Computed values

cubic perovskite potassium magnesium trichloride by derived from G0W0 with the Bethe-Salpeter equation (from r2SCAN) → theoretical abs(Eg,opt − 5.2 eV) 1.94 eV
magnesium aluminium hydride in No. 3 by derived from G0W0 with the Bethe-Salpeter equation (from r2SCAN) → theoretical abs(Eg,opt − 5.2 eV) 0.27 eV
LiLa2AsO6 in No. 148 by derived from G0W0 with the Bethe-Salpeter equation (from r2SCAN) → theoretical abs(Eg,opt − 5.2 eV) 1.38 eV
yttrium oxide bromide in No. 166 by derived from G0W0 with the Bethe-Salpeter equation (from r2SCAN) → theoretical abs(Eg,opt − 5.2 eV) 0.28 eV
Al2S3 in R-3c by derived from G0W0 with the Wannier-Mott model (from r2SCAN) → theoretical abs(Eg,opt − 5.2 eV) 1.47 eV
rhombohedral LaAlO3 in R-3c by derived from G0W0 with the Bethe-Salpeter equation (from r2SCAN) → theoretical abs(Eg,opt − 5.2 eV) 0.50 eV
LiAlSeBr2 in No. 20 by derived from G0W0 with the Bethe-Salpeter equation (from r2SCAN) → theoretical abs(Eg,opt − 5.2 eV) 0.12 eV